Computed values

formula  symmetry  case  functional  remark  result  lab value
GeF₂  No. 19  Pb_{Ge} defect, 1/8 substitution  HSE  -  calculated largest energy gap near the Fermi level 5.144 eV; calculated energy separation between the highest filled and lowest empty states 5.144 eV  -
RbTlI₂  No. 166  (101̄0) slab, 5.8 Å thick  GGA-PBEsol  doubtful: a label or description may not fit the structure that was computed  calculated band gap 2.7 eV  -
Sn3PtS5Te3  Cm  neutral O interstitial, 24-atom cell, from the pure elements  rVV10  -  defect formation enthalpy ΔH_f -1.4 eV  -
Nb₂RuIr₉  No. 123  -  SG4  -  DOS within ~0.4 eV of E_F 0.741 states/eV per atom  -
CsAgBr2  -  (100) film, about 10 Å thick, with Cu for the outermost Ag  PBEsol+D3(BJ)  -  IP 4.7 eV  -
Cu₂Al₄AsPSe₄  No. 21  -  optB88-vdW  doubtful: it includes the strain energy of another functional's geometry  E_form -0.7 eV per atom  -
TaZn₈  No. 139  -  GGA-PBEsol  -  DOS within ~0.2 eV of E_F 0.392 states/eV per atom  -
In₃BiSSeTe₄  No. 8  -  r²SCAN  -  DOS within ~0.4 eV of E_F 0.275 states/eV per atom  -
Ba4N2HBr  R-3m  (11-20) surface, 8.0 Å film  HSE  -  calculated band gap 1.6 eV  -
BaGa₃  -  (101̄1) slab, around 7 angstroms thick, outermost gallium swapped out for aluminum  SOGGA  -  WF 3.5 eV  -
alpha′-Ag₃In  No. 221  -  HSE03  doubtful  DOS within ~0.4 eV of E_F 0.298 states/eV per atom  -
Ba₂Au₄AgGa₃  No. 115  Al_{Ga} defect (4-fold site), 1/12 substitution  GGA-PBEsol  -  DOS within ~0.4 eV of E_F 0.489 states/eV per atom  -
CdSiP2  I-42d  -  GGA-PBEsol  -  C44 54.27 GPa; ν_VRH 0.290; aggregate compressional wave velocity V_P 5.831 km/s; transverse sound velocity v_t of the polycrystalline aggregate 3.171 km/s; Θ_D (elastic) 382.3 K  Debye temperature = 282 K (chalcopyrite)
double perovskite Ca₂FeOsO₆  -  (010) slab, 8.3 Å thick  r²SCAN  -  mean NN distance 1.985 Å; slab thickness between the outermost nuclei 7.476 Å; closest atom–atom distance 1.791 Å  -
Al₂GaPAs₂  No. 44  (010) slab, 5.9 Å thick  DFT-LDA  -  CBM depth below vacuum 5.1 eV  -
Rb₃NiO₂  -  (100) slab, ~9 Å thick  GGA-PBEsol  -  WF 1.9 eV  -
BiSeBr  No. 156  freestanding sheet, 2 layers thick  DFT-LDA  -  average electron effective mass 0.26 mₑ  -
InGa4Al3N8  P3m1  -  HSE  -  calculated largest energy gap near the Fermi level 2.286 eV; calculated energy separation between the highest filled and lowest empty states 2.286 eV  -
Sn₂AgAu₃In₂Bi₂  No. 156  -  GGA-PBEsol  -  mean atomic volume 28 Å³/atom  -
ScInGaN₃  No. 156  Zr_{Sc} defect (site 2 of 2), 1/6 substitution  r2SCAN+D3(BJ)  doubtful  net μ_spin per cell 0.200 μB; maximum atom-resolved spin moment 0.014 μB  -
Sc₈Pt₄Cu₂ZnCd  No. 10  -  GGA-PBEsol  -  aggregate compressional wave velocity V_P 4.560 km/s; transverse sound velocity v_t of the polycrystalline aggregate 2.234 km/s; Θ_D (elastic) 287.5 K  -
W₃Ru₃Pt₂  No. 47  neutral Pt_{W} defect (next to 4 Pt, 4 Ru and 4 W), pure-element reservoirs, 32-atom supercell  PET-OMat-S (machine-learned potential)  -  defect formation enthalpy ΔH_f -0.1 eV  -
Ga4N2PAs  Amm2  Sb substituting for As, 1 in 6  r²SCAN  -  energy of substitution 1.8 eV  -
Ta₂Nb₅  No. 12  Ti_{Nb} defect (next to 9 Nb and 5 Ta), 1/20 substitution  r²SCAN  -  DOS within ~0.4 eV of E_F 1.307 states/eV per atom  -